tetragonal Mg2CdZnO4 [P4/mmm] by DFT-LDA (remark: doubtful: the gap is so narrow that the bands may be inverted) => hole eff. mass (directional harmonic avg.) 0.636 m₀
orthorhombic Ti2N2O [Cmc21], (010) plane strained biaxially by +1.5%, remaining dimensions unchanged by GLLB-SC (remark: doubtful) => hole eff. mass (directional harmonic avg.) 2.673 m₀
cubic ordered Sn0.75Si0.25C [P-43m] by GLLB-SC => hole eff. mass (directional harmonic avg.) 0.563 m₀
KLaTi2O6 [Amm2] by GGA-PBEsol (remark: doubtful) => hole eff. mass (directional harmonic avg.) 1.185 m₀
trigonal CSiO4 [P-3m1] by GGA-PBE (remark: doubtful) => hole eff. mass (directional harmonic avg.) 1.295 m₀
Ruddlesden-Popper Sr2ZrO4 [I4/mmm], -2.4% uniaxial strain along [001] by DFT-LDA (remark: doubtful) => hole eff. mass (directional harmonic avg.) 1.473 m₀
monoclinic ordered Sb2S1.5Se1.5 [P2/m] by r2SCAN+D3(BJ) => hole eff. mass (directional harmonic avg.) 0.443 m₀
orthorhombic Ba5P4 [Pnma], +1.6% [001] uniaxial strain by r²SCAN => hole eff. mass (directional harmonic avg.) 0.790 m₀
hexagonal potassium antimonide, P = 4 GPa by GGA-PBE (remark: doubtful) => hole eff. mass (directional harmonic avg.) 1.234 m₀
cubic ZnN2O6 [Pa-3], biaxially strained by -3% in the (110) plane by GGA-PBEsol => hole eff. mass (directional harmonic avg.) 3.211 m₀, E_strained − E_unstrained 5.405 meV per atom, half-trace of the in-plane stress tensor (compression negative) -2.068 GPa
forsterite (magnesium orthosilicate) [Pnma], -0.8% [100] uniaxial strain by GGA-PBEsol => hole eff. mass (directional harmonic avg.) 2.078 m₀, E_strained − E_unstrained 0.406 meV per atom, uniaxial normal stress (compression negative) -1.358 GPa
cubic BaTaSbO6 [F-43m] by LAK (remark: doubtful) => hole eff. mass (directional harmonic avg.) 1.496 m₀
triclinic ordered BeI1.25Br0.75 [P1], biaxially strained by -0.5% in the (001) plane by PBE+D3(BJ) (remark: doubtful) => hole eff. mass (directional harmonic avg.) 2.630 m₀
tetragonal TaSbO5 [I4mm] by GGA-PBE (remark: doubtful) => hole eff. mass (directional harmonic avg.) 1.503 m₀
Pb4GeSe3Te2 [Cm] by r²SCAN => hole eff. mass (directional harmonic avg.) 0.229 m₀
orthorhombic scandium niobate [Cmmm], lattice fixed to that of YNbO4 by r²SCAN => hole eff. mass (directional harmonic avg.) 2.417 m₀
Mg3Pb5O8 [Imm2] by GGA-PBEsol => hole eff. mass (directional harmonic avg.) 2.245 m₀
cubic ordered Al0.75Ga0.25P [P-43m], (111) plane strained biaxially by +1.6%, remaining dimensions unchanged by GGA-PBEsol => hole eff. mass (directional harmonic avg.) 0.301 m₀
tetragonal Pb2HfZrO6 [P4mm], biaxially strained by +1% in the (100) plane by GGA-PBE (remark: doubtful) => hole eff. mass (directional harmonic avg.) 0.606 m₀
rhombohedral ScInO3 [R32] by GGA-PBEsol (remark: doubtful) => hole eff. mass (directional harmonic avg.) 1.367 m₀
rhombohedral Cs2Zn3ZrF12 [R-3m] by DFT-LDA (remark: doubtful) => hole eff. mass (directional harmonic avg.) 1.401 m₀
Mg4ZnCdO6 [Pm] by mBJ => hole eff. mass (directional harmonic avg.) 1.764 m₀
tetragonal NaReS4 [I41/amd] by GGA-PBE => hole eff. mass (directional harmonic avg.) 0.674 m₀
cubic strontium titanate by PBEsol+U (remark: doubtful) => hole eff. mass (directional harmonic avg.) 1.122 m₀